{"compound": "HfTi3VN5 (hafnium titanium vanadium nitride)", "space_group": "R3m, #160", "method": "SevenNet-l3i5 (machine-learned potential)", "frequency of the lowest Γ-point optical mode (negative values denote imaginary frequencies) [cm-1]": 95.65}
{"compound": "GaAlPBi", "space_group": "Pmm2, #25", "method": "PET-OMat-S (machine-learned potential)", "frequency of the lowest Γ-point optical mode (negative values denote imaginary frequencies) [cm-1]": 63.18}
{"compound": "GaAlAsSb", "space_group": "R3m, #160", "system": "+1.5% shear strain between [1-100] and [11-20]", "method": "SevenNet-l3i5+D3(BJ) (machine-learned potential)", "frequency of the lowest Γ-point optical mode (negative values denote imaginary frequencies) [cm-1]": 58.84}
{"compound": "rock-salt MgS", "system": "+2% biaxial strain in the (001) plane, other dimensions held", "method": "PBEsol", "frequency of the lowest Γ-point optical mode (negative values denote imaginary frequencies) [cm-1]": 199.1, "ε∞ (isotropic average)": 5.538, "orientationally averaged refractive index in the long-wavelength limit": 2.353, "refractive index difference ne − no": -0.011, "experiment": "unstrained MgS (B1, Fm-3m): refractive index = 2.271 (at 589 nm); unstrained MgS (rock-salt, Fm-3m): electronic permittivity = 5.11"}
{"compound": "t-ZrO2", "system": "-2.4% biaxial strain in the (001) plane", "method": "CHGNet 0.3.0 (machine-learned potential)", "frequency of the lowest Γ-point optical mode (negative values denote imaginary frequencies) [cm-1]": 117.2}
{"compound": "Cs3HBr2", "space_group": "P-6m2, #187", "method": "LDA", "frequency of the lowest Γ-point optical mode (negative values denote imaginary frequencies) [cm-1]": 28.12}
{"compound": "intermetallic CuIn2", "space_group": "P-3m1, #164", "system": "at 1 GPa", "method": "PBEsol", "frequency of the lowest Γ-point optical mode (negative values denote imaginary frequencies) [cm-1]": 61.90}
{"compound": "MgZnO2 (magnesium zinc oxide)", "space_group": "P-4m2, #115", "system": "-1.5% biaxial strain in the (001) plane", "method": "r²SCAN", "frequency of the lowest Γ-point optical mode (negative values denote imaginary frequencies) [cm-1]": 180.2, "ε∞ (isotropic average)": 3.433}
{"compound": "NiAs-type PtBi", "method": "PET-OMat-S (machine-learned potential)", "frequency of the lowest Γ-point optical mode (negative values denote imaginary frequencies) [cm-1]": 62.79}
{"compound": "wurtzite GaN", "space_group": "P63mc", "system": "+1.5% uniaxial strain along [11-20]", "method": "vdW-DF-cx", "frequency of the lowest Γ-point optical mode (negative values denote imaginary frequencies) [cm-1]": 133.8}
{"compound": "MgGeO3", "space_group": "C2/m", "method": "PBE", "frequency of the lowest Γ-point optical mode (negative values denote imaginary frequencies) [cm-1]": 102.8}
{"compound": "ZrPtS4 (zirconium platinum sulfide)", "system": "2D sheet, +1% uniaxial strain in its plane, at right angles to a shortest lattice vector", "method": "PBEsol", "frequency of the lowest Γ-point optical mode (negative values denote imaginary frequencies) [cm-1]": -131.6}
{"compound": "Mg4SeTe3", "space_group": "P3m1, #156", "system": "-1.5% biaxial strain in the (0001) plane", "method": "LDA", "frequency of the lowest Γ-point optical mode (negative values denote imaginary frequencies) [cm-1]": 27.59, "ε∞ (isotropic average)": 5.491}
{"compound": "rock-salt SrTe", "space_group": "Fm-3m, #225", "system": "+1.5% biaxial strain in the (001) plane", "method": "PBEsol", "frequency of the lowest Γ-point optical mode (negative values denote imaginary frequencies) [cm-1]": 107.0, "ε∞ (isotropic average)": 6.136}
{"compound": "rock-salt NaI", "system": "+0.8% biaxial strain in the (110) plane", "method": "PBEsol", "frequency of the lowest Γ-point optical mode (negative values denote imaginary frequencies) [cm-1]": 110.8, "ε∞ (isotropic average)": 3.467, "orientationally averaged refractive index in the long-wavelength limit": 1.862, "experiment": "unstrained NaI (Fm-3m): refractive index = 1.85 (emission peak 415 nm); unstrained NaI (NaCl structure, Fm-3m): electronic permittivity = 2.91 (square of refractive index)"}
{"compound": "Cd6S5Te", "space_group": "P3m1", "method": "PET-OMat-S (machine-learned potential)", "frequency of the lowest Γ-point optical mode (negative values denote imaginary frequencies) [cm-1]": 22.19}